delafossite PdCoO₂, (11-20) slab, t_film = 4.2 Å by PBEsol -> electronic DOS in a window of about ±0.2 eV centered on the Fermi energy 0.823 states/eV per atom, spin polarization around the Fermi energy -32.65 %, largest single-site spin moment (m_max) 1.530 μB
titanium niobium nitride (Ti₅NbN₆) (space group P-3m1) by rev-vdW-DF2 (remark: doubtful: it includes the strain energy of another functional's geometry) -> ΔH_f -1.88 eV/atom
hafnium zirconium nitride (Hf₄ZrN₅) (space group Cm), neutral hafnium vacancy (V_Hf) (site 1 of 4), 30 atoms per supercell, pure elements as reference by PBEsol -> E_f 3.35 eV
Al1 As2 Ga2 P1 (space group I-4m2), neutral gallium vacancy (V_Ga), +2% biaxial strain in the (001) plane of the ordered structure, 30-atom supercell, referenced to the pure elements by RPBE (remark: doubtful: it includes the strain energy of another functional's geometry) -> E_f 3.81 eV